AuP2Se6V in No. 1 by r2SCAN+rVV10 -> E_exf 17.2 meV/Å^2
MnN3Zr2 in No. 12 by r2SCAN -> shear modulus 129 GPa, tensile modulus 325 GPa
InNi2Y2 in No. 65, (041) face, no spin by PBEsol -> surface energy per unit area 1.31 J/m²
Ni7Pt3 in No. 25, interstitial He by r2SCAN -> binding energy of a single interstitial He atom -4.09 eV, effective volume of one added helium atom 8.4 Å3, Δμ_tot of the cell upon incorporation of a single He atom -0.13 μ_B